{"compound": "BaSr4Te5", "space_group": "I4/mmm", "method": "r2SCAN+rVV10", "total magnetic moment per atom [μ_B/atom]": 0.00}
{"compound": "Sr4As2S", "space_group": "I-42d", "method": "r2SCAN", "total magnetic moment per atom [μ_B/atom]": 0.00}
{"compound": "YZr5N8", "space_group": "I-4", "method": "r2SCAN", "total magnetic moment per atom [μ_B/atom]": 0.00}
{"compound": "YCoSi", "space_group": "Pnma", "method": "r2SCAN", "total magnetic moment per atom [μ_B/atom]": 0.00}
{"compound": "Tc3NiPd2", "space_group": "P63/mmc", "method": "r2SCAN", "total magnetic moment per atom [μ_B/atom]": 0.00}
{"compound": "Cu3Nb7O19", "space_group": "R-3c", "method": "r2SCAN+U", "total magnetic moment per atom [μ_B/atom]": 0.00}
{"compound": "SrSi", "space_group": "I41/acd", "method": "r2SCAN", "total magnetic moment per atom [μ_B/atom]": 0.00}
{"compound": "InGa3O6", "space_group": "P-1", "method": "r2SCANh", "total magnetic moment per atom [μ_B/atom]": 0.00}
{"compound": "Li4HgCdSn2S8", "space_group": "P1", "method": "r2SCAN+rVV10", "total magnetic moment per atom [μ_B/atom]": 0.00}
{"compound": "SrY2O4", "space_group": "R3m", "method": "HSEsol", "total magnetic moment per atom [μ_B/atom]": 0.00}
{"compound": "BeV2O6", "space_group": "P43212", "method": "r2SCAN+U", "remark": "the magnetic order is undecided", "total magnetic moment per atom [μ_B/atom]": 0.00}
{"compound": "Cu2WMoO8", "space_group": "C2/m", "method": "r2SCAN", "remark": "the magnetic order is undecided", "total magnetic moment per atom [μ_B/atom]": 0.17}
{"compound": "La6Co11Ga3", "space_group": "I-42m", "method": "r2SCAN+rVV10", "total magnetic moment per atom [μ_B/atom]": 0.81}
{"compound": "CsCdAl2As3", "space_group": "Ama2", "method": "r2SCAN+rVV10", "total magnetic moment per atom [μ_B/atom]": 0.00}
{"compound": "Ru2TaIn", "space_group": "Fm-3m", "method": "r2SCANh", "total magnetic moment per atom [μ_B/atom]": 0.00}
{"compound": "Ge17Se2", "space_group": "R-3m", "method": "r2SCAN+rVV10", "total magnetic moment per atom [μ_B/atom]": 0.00}